DFT results

With r²SCAN+rVV10, we obtain for wurtzite GaN alloyed with Zn and Mo at 12.5% and 4.17% of the cation sites, respectively (stress-free, one quasi-random Ga40Zn6Mo2N48 cell) a volume per cation of 23.03 Å³, a c/a of 1.622 and a mean wurtzite u value of 0.3780.

Calculations on an interstitial Y atom (Y_i) in diamond cubic Si (net spin 2 μB at charge +1 and 3 μB at charge 0) with r2SCAN (remark: the spin is unsure; such values missed their lab check) yield a relaxation energy in charge state +1, from the equilibrium geometry of charge state 0 of 0.05 eV, a HR factor, q = +1, starting at the q = 0 geometry of 1.8, an effective phonon energy at charge +1, +1/0 configuration coordinate of 28 meV, a relaxation energy in charge state 0, from the equilibrium geometry of charge state +1 of 0.04 eV, a HR factor, q = 0, starting at the q = +1 geometry of 1.6 and an effective phonon energy at charge 0, +1/0 configuration coordinate of 26 meV.

With rev-vdW-DF2, we obtain for cyclo[CH(SiI)CHCHCHCH]* → cyclo[CH(Si)CHCHCHCH]* + I* on Ni/Si-terminated NiSi(111) (remark: the surface itself rearranges) an I–Si distance in the transition state, breaking bond of 3.07 Å, an abs(ν_imag) at the TS, rigid slab of 31 cm-1, a net Bader charge of the adsorbate at the transition state of -2.03 e and a ZPE difference between transition state and initial state of -0.02 eV.

With DD-PBE0 on r²SCAN+rVV10 geometries, we obtain for TiO2 in its rutile form ((100) film strained 25% of the way to the lattice of RhO2, space group Pnnm) (remark: not checked against measurements) a calculated E_gap of 2.97 eV.

Calculations on aqueous [Ru(C2H3O3)(H2O)4]²⁺ (octahedral, doublet, ligand bound by 1 alcohol OH and 1 carboxyl O, protonated at coordinated alcohol O; ligand, in any protonation state: glycolate) with B3LYP-D4/C-PCM with 12 explicit outer waters yield an average Ru–O bond distance for coordinated carboxy groups of 2.005 Å, a mean bond length from Ru to the ligand's alcohol OH of 2.082 Å, an average Ru–OH₂ bond length of 2.057 Å, a nHB donated to outer-shell waters of 8 and a nHB accepted from outer-shell waters of 2.

Calculations on the reaction CuHF(g) + e⁻ → CuH⁺(g) + F⁻(g) + e⁻ with PBE0-D3(BJ)//ωB97X-D3(BJ) (remark: not checked against measurements) yield a thermodynamic threshold energy at 0 K of 9.47 eV.

Calculations on isolated Ti atom on a suspended pristine GaS monolayer with rev-vdW-DF2 on r²SCAN+rVV10 geometries (remark: not checked against measurements; the highest hop lies on one face, not in the crossing; a lower state that displaces an atom of the sheet isn't counted) yield an energy barrier for passing through the monolayer from its lowest-energy site of 1.12 eV.

Calculations on W(NtBu)2(NMe2)2 adsorbed on bare TiN(100) (coverage 0.56 per nm², intact) with r²SCAN+rVV10 yield a net atoms-in-molecules (Bader) charge on the adsorbate of -0.60 e and a ΔΦ_ads of -0.26 eV.

Calculations on thermal ALD of CuAl2 on Al-terminated θ-CuAl2(001) from Cu(hfac)2, then Al(CH3)3, then H2 (doses: 10 Pa for 2 s then 100 Pa for 10 s then 100 Pa for 10 s, with 5 s purges, hfac: hexafluoroacetylacetonate) with a mean-field microkinetic model on rev-vdW-DF2 (worse than guessing on published processes) (remark: this model missed its lab check; the precursor already loosens a ligand as it lands; the model has no sink for the precursor's carbon, so any that stays limits growth; saturation is unsure, as dense layers rebuild the surface; no growth of CuAl2, with solid Al2O3 favoured; that may be false, as this functional puts deposition too far uphill) yield a net growth per cycle (GPC) of Al at 100 °C of 0.00 atoms/nm² and a net growth per cycle (GPC) of Cu at 100 °C of 0.00 atoms/nm².

With r²SCAN+rVV10, we obtain for wurtzite Al0.75Sc0.25N with O on 6.25% of the anion sites and compensating vacancies on 2.08% of the cation sites ((0001) film at -1% biaxial strain, one quasi-random Al35Sc12N45O3 cell) a mass density of 3.365 g/cm3, an effective polar phonon frequency for E ⊥ c of 634 cm-1 and an effective polar phonon frequency for E ∥ c of 531 cm-1.

Calculations on a Br substitutional on O (Br_O) in cuprite Cu2O with r2SCAN (remark: this charge state isn't settled) yield a shortest Br–Cu bond length, q = +1 of 2.33 Å, a Δr(Br) from the lattice site, q = +1 of 0.84 Å, a shortest Br–Cu bond length, q = 0 of 2.34 Å and a Δr(Br) from the lattice site, q = 0 of 0.90 Å.

Calculations on interstitial H near the SiO2/Si(111) interface (0.1 Å into the amorphous SiO2 from interface 2, bonded to 2 Si at charge +1, bonded to 1 Si at charge -1) with HSE06 (remark: one site in one model; this method missed its lab check; includes rebonding) yield an offset ΔQ of the potential energy minima in the configuration coordinate diagram, +1/-1 of 7.4 amu^½ Å.

Calculations on a Ga atom (neighbours O at 1.86, 1.86, 1.86 and 2.15 Å; nearest metal Ga at 2.88 Å; 1.82 Å from the defect) at an O vacancy (charge +1; the missing O was bonded to 2 In and 2 Ga; nearest metals Ga at 1.8 Å, Ga at 1.9 Å, In at 2.6 Å, In at 2.9 Å and Ga at 3.4 Å) in amorphous indium-gallium oxide (2:1 In:Ga) with HSE06 on r²SCAN geometries (remark: not checked against measurements; a learned potential made the glass; this method's Ga and In couplings were 30 to 70% too small in two measured radicals; the isotropic part lacks core polarization; this form is never the stable one in HSE06) yield a ⁶⁹Ga Fermi-contact hyperfine constant of 327 MHz, a gallium-69 principal hyperfine value of least magnitude of 298 MHz, a ⁶⁹Ga hyperfine principal value (intermediate in magnitude) of 299 MHz and a ⁶⁹Ga hyperfine principal value (largest in magnitude) of 383 MHz.

With r2SCAN, we obtain for an O atom (bonded to 1 In and 3 Zn; 3.42 Å from the defect) at an O vacancy (charge +2; the missing O was bonded to 1 In and 3 Zn; nearest metals Zn at 1.7 Å, In at 2.0 Å, Zn at 2.6 Å, Zn at 3.1 Å and Zn at 3.2 Å) in amorphous In-Zn oxide (In:Zn = 1:3) (remark: such values missed their lab check; a learned potential made the glass) a ¹⁷O C_Q of 2.39 MHz and an asymmetry parameter of the nuclear quadrupole interaction of 0.66.

Calculations on Fe⁺ formation with allyl radical loss by electron impact in the gas phase (e + Fe(C3H5) → Fe⁺ + C3H5 + 2e) with ωB97M-V//ωB97X-D3(BJ) (remark: not checked against measurements; a ground state's spin is unsure) yield a thermodynamic threshold energy at 0 K of 9.16 eV.

With r2SCAN, we obtain for Al-Ir divacancy in Al3Ir (P63/mmc) (remark: not checked against measurements; a lower path may exist; the crystal distorts easily, so it may depend on the cell) an in-plane migration volume ΔVm (basal plane) of 7.7 Å³, a Vineyard attempt frequency in the basal plane of 11 THz and an unstable-mode frequency (magnitude) at the saddle point for a jump in the ab plane of 1.8 THz.

Calculations on (1-ethyl-1,4-cyclohexadiene)(ethylbenzene)ruthenium adsorbed on a full inhibitor layer of aniline (bound by aniline → C6H6N* + ½ H2; 1.9 per nm²), less one molecule per cell, on Ru (0001), bare (1.57 nm² cell) with optB88-vdW//r²SCAN+rVV10 (remark: not checked against measurements) yield a molecular adsorption energy (negative if bound) of -2.60 eV.

Calculations on the reaction O-H* + ZrCp(NMe2)3 → O-Zr(C5H5)(NMe2)2* + HNMe2 (first ligand exchange) on hydroxylated monoclinic ZrO2(-111), with 4.5 bridging OH per nm² (1.33 nm² cell) with RPBE//r²SCAN+rVV10 (remark: r2SCAN+rVV10 missed its lab check on barriers; the saddle covers only part of the step; the saddle may be that of another motion) yield an energy barrier measured from an intermediate of 0.29 eV, an energy of the transition state above the separated reactants of 0.74 eV, an activation energy of the reverse reaction starting from the adsorbed products of 0.11 eV and an overall activation energy, largest rise from any state to a later one, with desorption included of 1.26 eV.

Calculations on a Zn atom (bonded to 4 O; 3.14 Å from the defect) at an O vacancy (charge +2; the missing O was bonded to 1 Ga and 2 Zn; nearest metals Ga at 1.9 Å, Zn at 2.9 Å, Ga at 2.9 Å, Zn at 3.0 Å and Zn at 3.1 Å) in amorphous gallium-zinc oxide (2:1 Ga:Zn) with HSE06 on r²SCAN geometries (remark: such values missed their lab check; a learned potential made the glass; the sign means little, as η is near 1) yield a ⁶⁷Zn quadrupole coupling C_Q (eQV_zz/h) of -36.9 MHz.

Calculations on a Zn–Ta defect pair (Zn_Sn–Ta_Sn) in tetragonal rutile SnO2 (charge -1, atom: Zn with 6 O at 2.04 to 2.30 Å, part of the defect) with PBEsol ΔSCF on r²SCAN geometries (remark: such values missed their lab check, which had only other elements) yield a Zn 2p XPS chemical shift vs. Zn on the Sn site (q = -2) of 0.84 eV.

Calculations on HfCl4 adsorbed on amorphous MoO3 with 4.1 OH per nm² (a model of molybdenum's native oxide) (1.46 nm² cell) with rev-vdW-DF2//r²SCAN+rVV10 (remark: not checked against measurements; one patch of a glass that a learned potential made) yield a molecular adsorption energy (negative if bound) of -0.85 eV.

With PBEsol, we obtain for Er-substituted AlN in the rocksalt structure (Er cation-site fraction 8.33%) (stress-free, one quasi-random Al44Er4N48 cell) (remark: not checked against measurements) a lattice constant a of 4.135 Å.

With ωB97M-V//ωB97X-D3(BJ), we obtain for the gas-phase fragmentation of OsF6⁺ to F⁺ and neutral OsF5 (remark: not checked against measurements) a ΔE_diss(0 K) of 8.18 eV.

Calculations on Mo6 cluster on Ag(111) (lowest form found, unreacted with the surface) with r²SCAN+rVV10 (remark: this method missed its lab check; rests on an intact structure that is metastable against reacting with the surface) yield a −E_form per atom of the adsorbed cluster, relative to isolated adatoms (positive = stable) of 1.71 eV, an E_f/atom, referenced to the bulk metal of 2.33 eV, an energy released per atom on forming the adsorbed cluster from free gas-phase atoms (positive if exothermic) of 3.66 eV, a fragmentation energy into adsorbed clusters of 4 and 2 atoms of 2.04 eV and a fragmentation energy into adsorbed clusters of 3 and 3 atoms of 2.55 eV.